First-principles data

We ran MACE-MPA-0 (machine-learned potential) on Ge$_{\mathrm{Al}}$ (site 1 of 2) in monoclinic Ga$_{3}$AlSb$_{4}$ (Pm) (site fraction 1/4) and found that its energy of substitution is 0.78 eV. When Co$_{\mathrm{Ir}}$ (site 1 of 2) in monoclinic HfTiIr$_{2}$Si$_{4}$ (Pm) (site fraction 1/8) is calculated with DFT (PBEsol), the energy of substitution is 0.62 eV. We ran DFT (PBEsol) on Cl$_{\mathrm{O}}$ in cubic silver oxide (Pn$\bar{3}$m) (site fraction 1/8) (remark: doubtful: it includes the strain energy of another functional's geometry) and found that its energy of substitution is 1.15 eV. When C substituting for N in TaNbN2 (P-6m2) (1 in 24) is calculated with r2SCAN meta-GGA, the energy of substitution is 1.15 eV. When Ge$_{\mathrm{In}}$ (site 2 of 2) in monoclinic InGaAlN$_{3}$ (Cm) (site fraction 1/6) is calculated with MACE-MPA-0+D3(BJ) (machine-learned potential), the energy of substitution is -0.96 eV. We ran DFT (PBE) on Ge$_{\mathrm{As}}$ in tetragonal Cu$_{4}$SbAs (P4mm) ((001)-oriented, in-plane biaxial strain of +2.25%, 1 of 4 sites doped) and found that its energy of substitution is 0.12 eV. When I$_{\mathrm{S}}$ in 2H-MoSSe ((0001)-oriented, in-plane biaxial strain of +1.5%, 1 of 8 sites doped) is calculated with PBE+D3(BJ), the energy of substitution is 1.74 eV. We ran DFT-LDA on In$_{\mathrm{Al}}$ in tetragonal AlBN$_{2}$ (P$\bar{4}$m2) (site fraction 1/8) (remark: doubtful: it includes the strain energy of another functional's geometry) and found that its energy of substitution is 4.51 eV. When Si$_{\mathrm{As}}$ (next to 3 Ga and 1 In) in monoclinic In$_{3}$Ga$_{4}$P$_{5}$As$_{2}$ (Cm) (site fraction 1/4) is calculated with DFT (PBE), the energy of substitution is 1.46 eV. We ran r2SCAN meta-GGA on Zn$_{\mathrm{Si}}$ in orthorhombic TiGeSi (F222) (site fraction 1/12) and found that its energy of substitution is 0.70 eV. When P_S in Mo2SSeTe2 (P3m1, trigonal) (1 of 4 replaced) is calculated with MACE-MPA-0 (machine-learned potential) (remark: doubtful: it includes the strain energy of another functional's geometry), the energy of substitution is 1.46 eV. We ran PET-OMat-S (machine-learned potential) on a substitutional vanadium impurity at the Ge site (site 2 of 3) in monoclinic Ge$_{3}$Si$_{3}$N$_{8}$ (Cc) (site fraction 1/6) and found that its energy of substitution is -0.80 eV. We ran LAK on Bi substituting for Sn in Si2GeSn (R3m) (1 in 7) (remark: doubtful: it includes the strain energy of another functional's geometry) and found that its energy of substitution is 1.39 eV. We ran DFT (PBEsol) on Ga$_{\mathrm{Zn}}$ (site 2 of 5) in trigonal HgZn$_{5}$SeTe$_{5}$ (P3m1) (site fraction 1/15) (remark: doubtful) and found that its energy of substitution is 0.71 eV. When P substituting for Sn (site 1 of 2) in SnGe4 (Cm) (1 in 6) is calculated with vdW-DF-cx (remark: doubtful: it includes the strain energy of another functional's geometry), the energy of substitution is 0.26 eV. When Hg$_{\mathrm{Al}}$ in rhombohedral Sc$_{3}$InAlN$_{5}$ (R3m) (site fraction 1/4) is calculated with DFT-LDA, the energy of substitution is 6.54 eV. When Bi$_{\mathrm{Sn}}$ in trigonal Sn$_{2}$GeSe$_{6}$ (P$\bar{3}$m1) (site fraction 1/8) is calculated with rev-vdW-DF2, the energy of substitution is 0.86 eV. When Ge substituting for B in Zn2BVAs4 (I-4) (1 in 4) is calculated with SevenNet-0 (machine-learned potential), the energy of substitution is -0.55 eV. When Hf$_{\mathrm{Y}}$ in trigonal YScInN$_{3}$ (P3m1) (site fraction 1/4) is calculated with AM05 (remark: doubtful: it includes the strain energy of another functional's geometry), the energy of substitution is -0.13 eV. When Sb$_{\mathrm{Sn}}$ in monoclinic TiSnSe$_{4}$ (P2/m) (site fraction 1/4) is calculated with DFT-LDA, the energy of substitution is 0.25 eV. We ran r2SCAN+rVV10 on Fe$_{\mathrm{Nb}}$ in trigonal NbMoSe$_{3}$Te (P3m1) (site fraction 1/4) and found that its energy of substitution is 1.75 eV. When Bi$_{\mathrm{Pb}}$ (site 2 of 2) in tetragonal PZT 50/50 (Pb$_{2}$ZrTiO$_{6}$) (P4mm) (site fraction 1/8) is calculated with DFT-LDA (remark: doubtful: it includes the strain energy of another functional's geometry), the energy of substitution is 1.34 eV. We ran PBE+D3(BJ) on Bi substituting for Sn (site 2 of 2) in MgZnSn2O6 (R3) (1 in 8) (remark: doubtful: it includes the strain energy of another functional's geometry) and found that its energy of substitution is 2.84 eV. When Cl$_{\mathrm{S}}$ (site 1 of 2) in rhombohedral tungsten disulfide (site fraction 1/32) is calculated with rev-vdW-DF2 (remark: doubtful: it includes the strain energy of another functional's geometry), the energy of substitution is 1.66 eV. When Bi$_{\mathrm{Ge}}$ in wurtzite SiGe (site fraction 1/18) is calculated with DFT-LDA (remark: doubtful: it includes the strain energy of another functional's geometry), the energy of substitution is 1.63 eV. When Ag substituting for Cd in CdZnS2 (P-4m2) (1 in 8) is calculated with PET-OMAD-S (machine-learned potential), the energy of substitution is 1.60 eV. We ran DFT-LDA on O substituting for N (site 1 of 8) in Ge2SiN4 (Pm) (1 in 16) and found that its energy of substitution is -0.34 eV. When Ta$_{\mathrm{Nb}}$ in tetragonal niobium phosphide (NbP) (I4$_{1}$md) (site fraction 1/18) is calculated with PET-OMAD-S (machine-learned potential), the energy of substitution is 0.12 eV. We ran PBE+D3 on Pb substituting for Al (site 8 of 8) in Al8Se7S (Cm) (1 in 16) (remark: doubtful: it includes the strain energy of another functional's geometry) and found that its energy of substitution is 1.86 eV. When Zn substituting for Al in Nb2AlC MAX phase (P63/mmc) (1 in 8) is calculated with DFT (PBE), the energy of substitution is 0.66 eV. When B$_{\mathrm{C}}$ (site 2 of 5) in 15R-silicon carbide (R3m) (site fraction 1/20) is calculated with SevenNet-0 (machine-learned potential), the energy of substitution is 1.59 eV. We ran rSCAN on Ga substituting for Ge in Sn3SiGe2C6 (Cm) (1 in 6) (remark: doubtful: it includes the strain energy of another functional's geometry) and found that its energy of substitution is 0.53 eV.